* Mg-Pd-Ag compound Mg₇Pd₂Ag (P3m1): MACE-MPA-0 (machine-learned potential) bulk elastic modulus 47 GPa
* Nb3Ir (Pm-3n), Al substituting for Ir, 1 in 8: r²SCAN lattice constant a 5.151 Å, mean dopant-site bond length (CN = 12) 2.876 Å, per-atom volume change ΔV/V0 0.054 %
* Ti-Cu-Al compound TiCu₂Al (Fm-3m), Al-site Mn, 1/8 substitution: GGA-PBEsol substitution energy 1.51 eV
* Ag-Al compound Ag₂Al (C2/m), (100) face, 9.9 Å thick film: EAM (force field) surface formation energy 1.07 J/m^2
* MoSi2-type OsAl₂, (001) face, 8.3 Å thick film: sX-LDA calculated VBM–CBM gap 0.00 eV
* SnPt₃SSe₇ (P3m1), neutral vacant Pt site (site 1 of 3), relative to the pure elements, supercell of 36 atoms: MS1 (remark: doubtful: it includes the strain energy of another functional's geometry) ΔEf 3.34 eV
* Hf-Pd-Cu compound Hf₂PdCu₂ (P4/mbm), (101) face, 12.3 Å thick film: r²SCAN vacuum work function 3.73 eV
* RbSO2H (C2/m), neutral Rb vacancy (10-fold site), 40-atom cell: BEEF-vdW total spin moment ms of the cell 1 μB, highest spin magnetic moment among all atomic sites 0.273 μB
* Fe-Co-Ni compound FeCoNi₃ (I4mm), (110) face, 6.9 Å thick film: GGA-PBEsol net spin moment 1.26 μB per atom
* Zr-In-Al compound Zr₃In₂Al (P4/mmm), Al-site Sn, 1/4 substitution: PET-OMat-S (machine-learned potential) substitution energy 0.05 eV
* Rb₃Tl₃Cl₂Br₄ (Cm): HSE calculated density 4.503 g cm⁻³, average nearest-neighbor distance 3.337 Å, lattice constant a 24.85 Å, lattice constant b 4.785 Å, unit-cell edge length c 8.285 Å, angle between the a and c axes of the conventional cell 109.4 degrees
* cadmium oxide (CdO) (Pm-3n), (111) face, 7.2 Å thick film: HSE calculated VBM–CBM gap 2.26 eV [measured: bulk CdO (Fm-3m): optical gap 2.5 eV]
* Au-Cu compound Au₇Cu₂ (P-62m), neutral vacant Au site (11-fold site), 27-atom supercell, Au-rich conditions: GGA-PBEsol ΔEf 0.48 eV
* Rh-Co compound Rh₈Co (I4/mmm), (001) face, 3.7 Å thick film: HSE (remark: not the ground state; doubtful) vacuum work function 4.45 eV
* ordered ZnTe₀.₃₇₅Se₀.₆₂₅ (Cm): HSE06+D3 calculated VBM–CBM gap 1.95 eV
* Hf-Zr-Bi compound HfZrBi (Pnma): SevenNet-l3i5 (machine-learned potential) VRH shear modulus G 26.99 GPa, Hill Young's modulus EH 74.10 GPa, Poisson's ratio (Voigt–Reuss–Hill average) 0.373, longitudinal wave speed cL in a polycrystal 3.465 km s⁻¹, speed of sound (shear waves, polycrystal) 1.560 km s⁻¹, Debye temperature from elastic constants 181.9 K
* rubidium cobalt selenide (RbCo₂Se₂) (I4/mmm), (101) face, 7.4 Å thick film: GGA-PBEsol net spin moment 0.00 μB per atom
* zinc antimonide (Zn₃Sb₂) (P-1), Sb-site S (site 2 of 2), 1/12 substitution: HSE D(E) averaged from about 0.4 eV below to about 0.4 eV above EF 0.079 states/eV per atom
* Sn₃Ge₂S₂Se₈ (P-3m1), S-site P, 1/6 substitution: HSE06+D3(BJ) substitution energy 2.52 eV
* tantalum selenide (Ta₂Se) (P4/nmm), Ta-site Sb (13-fold site), 6.25% Sb doping: r2SCAN+D3(BJ) (remark: doubtful: the average over energy may be far from the value at the Fermi level itself, and can even change the other way) D(E) averaged from about 0.4 eV below to about 0.4 eV above EF 0.427 states/eV per atom
* hafnium aluminum nitride (Hf₅Al₂N₃) (R-3m), neutral vacant Al site, relative to the pure elements, supercell of 40 atoms: GGA-PBEsol ΔEf 3.46 eV
* Rb-Na-Bi compound RbNa₂Bi (Fm-3m), (110) face, 11.3 Å thick film: GGA-PBEsol conduction band minimum below the vacuum level 2.70 eV
* Ti3In2, (10-11) film, about 8 Å thick ({411} on the underlying cubic axes): MGGAC (remark: doubtful) vacuum work function 4.25 eV
* lanthanum thallium iodide (LaTlI), La-site Ra in a sheet, 1/8 substitution: HSE vacuum work function 4.43 eV